Q: What does r2SCAN meta-GGA give for a dilute B_Si center in CePd2Si2 (I4/mmm) (remark: with a chemical potential of -1.08 eV for the replaced atom)?
A: The heat of solution from its element is 0.75 eV.

Q: What does r2SCAN meta-GGA give for an isolated Co solute atom in Fe2Si (P-3m1) (remark: it replaces Fe; with a chemical potential of -0.16 eV for the replaced atom)?
A: The heat of solution from its element is -0.55 eV.

Q: What does r2SCAN meta-GGA give for a dilute Al solute in VCr2C (Cmcm) (remark: it replaces V; with a chemical potential of -1.2 eV for the replaced atom)?
A: The heat of solution from its element is -0.43 eV.

Q: What does r2SCAN meta-GGA give for an isolated S solute atom in ε-Ag3Sn (remark: it replaces Sn; with a chemical potential of 0.0 eV for the replaced atom)?
A: The heat of solution from its element is 0.28 eV.

Task: estimate the r2SCAN meta-GGA result for an isolated Ga solute atom in ZrCuSiP (P4/nmm) (remark: it replaces Si; with a chemical potential of 0.0 eV for the replaced atom).
Answer: heat of solution from its element 0.20 eV

Q: What does r2SCAN meta-GGA give for a dilute O_N center in ScTi2N3 (Immm) (remark: with a chemical potential of -2.92 eV for the replaced atom)?
A: The heat of solution from its element is -4.87 eV.

Task: estimate the r2SCAN meta-GGA result for an isolated Al solute atom in Pd3S (Cmcm) (remark: it replaces Pd; with a chemical potential of -0.06 eV for the replaced atom).
Answer: heat of solution from its element -1.16 eV

Q: What does r2SCAN meta-GGA give for an isolated Ga solute atom in YAg2Si2 (I4/mmm) (remark: it replaces Si; with a chemical potential of -0.17 eV for the replaced atom)?
A: The heat of solution from its element is -0.22 eV.

Q: What does r2SCAN meta-GGA give for a dilute Al solute in Nb3Se4 (P63/m) (remark: it replaces Nb; with a chemical potential of -0.83 eV for the replaced atom)?
A: The heat of solution from its element is 0.36 eV.

Task: estimate the r2SCAN+rVV10 result for an isolated Mn solute atom in chalcopyrite CdSnAs2 (I-42d) (remark: it replaces Cd; with a chemical potential of -0.52 eV for the replaced atom).
Answer: heat of solution from its element -0.60 eV

Q: What does r2SCAN meta-GGA give for an isolated Si solute atom in V8N (P42/mnm) (remark: it replaces V; with a chemical potential of -0.03 eV for the replaced atom)?
A: The heat of solution from its element is -1.39 eV.

Q: What does r2SCAN meta-GGA give for an isolated Cu solute atom in Hf5Te4 (I4/m) (remark: it replaces Hf; with a chemical potential of -0.25 eV for the replaced atom)?
A: The heat of solution from its element is 0.73 eV.

Q: What does r2SCAN meta-GGA give for an isolated Cu solute atom in V3GeC (Cmcm) (remark: it replaces Ge; with a chemical potential of -0.7 eV for the replaced atom)?
A: The heat of solution from its element is 0.45 eV.

Task: estimate the r2SCAN meta-GGA result for a dilute Au solute in Sn3Ge (P-4m2) (remark: it replaces Ge; with a chemical potential of 0.0 eV for the replaced atom).
Answer: heat of solution from its element 0.41 eV

Q: What does r2SCAN meta-GGA give for an isolated Sb solute atom in alpha-ZrSi (remark: it replaces Si; with a chemical potential of -1.24 eV for the replaced atom)?
A: The heat of solution from its element is 0.32 eV.

Q: What does r2SCAN meta-GGA give for an isolated Cr solute atom in orthorhombic NiGe (remark: it replaces Ni; with a chemical potential of -0.53 eV for the replaced atom)?
A: The heat of solution from its element is 0.51 eV.

Task: estimate the r2SCAN meta-GGA result for an isolated Mn solute atom in rock-salt HfN (remark: it replaces Hf; with a chemical potential of -1.16 eV for the replaced atom).
Answer: heat of solution from its element 0.89 eV

Q: What does r2SCAN meta-GGA give for an isolated Cu solute atom in orthorhombic RuB2 (remark: it replaces Ru; with a chemical potential of -0.94 eV for the replaced atom)?
A: The heat of solution from its element is 1.85 eV.

Task: estimate the r2SCAN meta-GGA result for a dilute Si solute in Y5Ru2 (C2/c) (remark: it replaces Ru; with a chemical potential of -0.91 eV for the replaced atom).
Answer: heat of solution from its element -1.46 eV

Q: What does r2SCAN meta-GGA give for a dilute F_C center in Mo2C (P-31m) (remark: with a chemical potential of -0.34 eV for the replaced atom)?
A: The heat of solution from its element is 0.60 eV.

Q: What does r2SCAN meta-GGA give for an isolated Ga solute atom in Zr3AlN (Cmcm) (remark: it replaces Al; with a chemical potential of -1.34 eV for the replaced atom)?
A: The heat of solution from its element is -1.77 eV.

Task: estimate the r2SCAN meta-GGA result for an isolated Si solute atom in CaRu2Ge2 (I4/mmm) (remark: it replaces Ge; with a chemical potential of -1.0 eV for the replaced atom).
Answer: heat of solution from its element -1.59 eV

Task: estimate the r2SCAN meta-GGA result for an isolated Pt solute atom in HfTi3N4 (Pm-3m) (remark: it replaces N; with a chemical potential of -2.92 eV for the replaced atom).
Answer: heat of solution from its element 1.85 eV

Q: What does r2SCAN meta-GGA give for a dilute Sr_Ta center in alpha-Ta2C (remark: with a chemical potential of -0.64 eV for the replaced atom)?
A: The heat of solution from its element is 5.17 eV.